First-principles data

DFT-HSE06 predicts that SrF2 (space group Pnnm, orthorhombic) has a calculated minimum vertical band gap of 8.487 eV.

GW (G0W0 from r²SCAN) gives SrCaO2 (space group P4/mmm, tetragonal) a calculated minimum vertical band gap of 5.612 eV.

Measurements on SnO2 (P42/mnm) find a band gap of 3.5 eV (n-type electrode). DFT-HSE06 predicts that SnO2 (space group P1, triclinic) has a calculated minimum vertical band gap of 4.089 eV.

DFT-HSE06 gives InAuI2 (space group C2/m, monoclinic) (+0.5% uniaxial strain along [100]) a calculated minimum vertical band gap of 1.988 eV, a strain-induced change in total energy of 0.005 meV/atom and a uniaxial stress (tension positive) of 0.016 GPa.

M06-SX gives Si2Sb2TeSe5 (space group P1) (at 2 GPa) a calculated minimum vertical band gap of 1.086 eV.

DFT-HSE06 gives Sr2HgMoO6 (space group I4/m, tetragonal) a calculated minimum vertical band gap of 2.896 eV.

r²SCAN+SOC gives PbSnS2 (space group C2/m, monoclinic) a calculated minimum vertical band gap of 0.189 eV.

SG4 predicts that HgHCl (space group P1) has a calculated minimum vertical band gap of 1.985 eV.

DFT-HSE06 predicts that MgGa2Se3Te (space group P1, triclinic) has a calculated minimum vertical band gap of 2.571 eV.

DFT-HSE06 predicts that ScZnAsO (space group R-3m, rhombohedral) (on the lattice of YZnAsO) has a calculated minimum vertical band gap of 0.967 eV.

GW (G0W0 from r²SCAN) gives BeCd2Te3 (space group P3m1, trigonal) (+2.4% biaxial strain in the (0001) plane, other dimensions held) a calculated minimum vertical band gap of 2.002 eV.

In the lab, unstrained HgS (α (cinnabar, hexagonal), P3121) shows a band gap of 2.0 eV. HSE06+D3(BJ) predicts that alpha-HgS (-4.5% biaxial strain in the (10-10) plane) has a calculated minimum vertical band gap of 2.127 eV.

DFT (LDA) gives PbHgS2 (space group Pmc2_1, orthorhombic) a calculated minimum vertical band gap of 1.228 eV.

DFT-HSE06 predicts that Cs2CaCd2S4 (space group C2/m, monoclinic) (+2.4% uniaxial strain along [100], other dimensions held) has a calculated minimum vertical band gap of 2.977 eV.

vdW-DF predicts that MgCd4O5 (space group I4/m, tetragonal) has a calculated minimum vertical band gap of 1.343 eV.

DFT-r2SCAN gives SrCaNBr (space group R-3m) a calculated minimum vertical band gap of 2.510 eV.

DFT-HSE06 predicts that Sn7Se5Te2 (space group R-3m, rhombohedral) (on the lattice of Pb7Se5Te2) (remark: doubtful: the gap is so narrow that the bands may be crossed or inverted) has a calculated minimum vertical band gap of 0.159 eV.

HSE06+D3 predicts that ScBrI2 (space group C2/m) (at 6 GPa) has a calculated minimum vertical band gap of 1.882 eV.

DD-r²SCANH predicts that MgCdZnO3 (space group P3m1, trigonal) (+1.5% uniaxial strain along [1-100]) has a calculated minimum vertical band gap of 2.281 eV.

DFT-HSE06 gives CsZnP (space group P-6m2, hexagonal) a calculated minimum vertical band gap of 1.443 eV.

TASK gives SrMoSe4 (space group I4_1/a, tetragonal) a calculated minimum vertical band gap of 0.932 eV.

sX-LDA predicts that BeMg4S3Te2 (space group R3m, rhombohedral) has a calculated minimum vertical band gap of 1.500 eV.

HISS gives SnPtS2Se2 (space group P-3m1, trigonal) a calculated minimum vertical band gap of 2.195 eV.

DFT-HSE06 predicts that LaLuS3 (space group Cmcm, orthorhombic) has a calculated minimum vertical band gap of 2.042 eV.

DSH gives CsKS (space group R-3m, rhombohedral) a calculated minimum vertical band gap of 4.698 eV.

DFT-HSE06 gives Sn2Ge3S2Se3 (space group R3m) (at 2 GPa) a calculated minimum vertical band gap of 0.372 eV.

DFT-r2SCAN gives AgRhS2 (space group R-3m, rhombohedral) a calculated minimum vertical band gap of 1.187 eV.

DFT-HSE06 predicts that Sn3Cd2HgTe6 (space group P3m1, trigonal) has a calculated minimum vertical band gap of 0.993 eV.

ωB97X gives AgAuAl2O4 (space group P-6m2, hexagonal) (+1% uniaxial strain along [0001]) a calculated minimum vertical band gap of 7.017 eV.

r²SCANh gives MgZnTe2 (space group Pmc2_1, orthorhombic) a calculated minimum vertical band gap of 2.688 eV.

evGW0@r²SCAN predicts that weberite Sr2Sb2O7 has a calculated minimum vertical band gap of 4.420 eV.

DFT-PBEsol gives MgZn3S2Se2 (space group Cmm2) a calculated minimum vertical band gap of 1.734 eV.